Computed values

polar o-phase (Pca21) ZrO<sub>2</sub> (001) film with 6 layers of metal ions and vacuum on both sides, polar axis c, with 1 × (O replaced by 2 F) on each face per 27 Å² cell, faces named by its polarization as cut by r2SCAN+rVV10 (remark: not checked against measurements; the film left that phase as it relaxed, and what it became depends on the search) -> area-normalized excess energy ΔE/2A (average of both faces, relative to the crystal and free HF and H<sub>2</sub>O at 0 K) -0.017 J/m², energy measured from bulk monoclinic (P21/c) and reservoirs of free HF and H<sub>2</sub>O at 0 K 30.0 meV per cation, electron potential energy in vacuum outside the positive polar surface minus that outside the negative one 0.00 eV
a free-standing (001) film of 6 cation layers cut from polar orthorhombic (Pca21) Hf0.5Zr0.5O2, polar axis c, Hf and Zr in alternate planes, at +1.5% biaxial strain, bare, faces named by its polarization as cut by HSE06 on r2SCAN+rVV10 geometries (remark: not checked against measurements; the film left that phase as it relaxed, and what it became depends on the search) -> surface excess energy per unit area, averaged over both sides and referenced to the equally strained crystal 1.418 J/m², total energy referenced to the zero-strain bulk monoclinic phase (space group P21/c) 490.9 meV per cation, electron potential energy in vacuum outside the positive polar surface minus that outside the negative one 0.00 eV
polar o-phase (Pca21) HfO<sub>2</sub> (101) film with 8 layers of metal ions and vacuum on both sides, polar axis c, in-plane lattice relaxed, with areas as cut, bare, faces named by its polarization as cut by PBEsol on r2SCAN+rVV10 geometries (remark: not checked against measurements; the film left that phase as it relaxed, and what it became depends on the search) -> surface excess energy per unit area relative to the parent crystal, averaged over both sides 1.133 J/m², E − E(bulk monoclinic P21/c) 381.6 meV per cation, electron potential energy in vacuum outside the positive polar surface minus that outside the negative one -0.01 eV
free-standing (0001) film of 4 cation layers cut from hexagonal (P-3m1) La2O3, indexed on a 3.9 × 3.9 × 6.1 Å cell, 2×2 cell, with 5 H2O taken up on each face per 53 Å² cell by r2SCAN+rVV10 (remark: not checked against measurements; the film left that phase as it relaxed, and what it became depends on the search; the phase may yet survive in DFT) -> surface excess energy per unit area relative to the parent crystal and gaseous H<sub>2</sub>O at 0 K, averaged over both sides -1.063 J/m², energy relative to the bulk hexagonal (P-3m1) phase and free H2O at 0 K -443.3 meV per cation
free-standing wurtzite (P6_3mc) AlN(0001) slab with 6 cation layers, 2×2 cell, with 2 × (Cl⁻ added on the positive face and H⁺ added on the negative face) per 33 Å² cell by PBEsol on r2SCAN+rVV10 geometries (remark: not checked against measurements; includes the effect of the field from its faces' net charge) -> surface excess energy per unit area relative to the parent crystal and gaseous HCl at 0 K, averaged over both sides 0.897 J/m², relative energy (bulk P63mc wurtzite plus free HCl at 0 K set to zero) 155.5 meV per cation, E<sub>ads</sub> per charge pair put on the faces of the bare film by taking up HCl (negative if favourable) -5.646 eV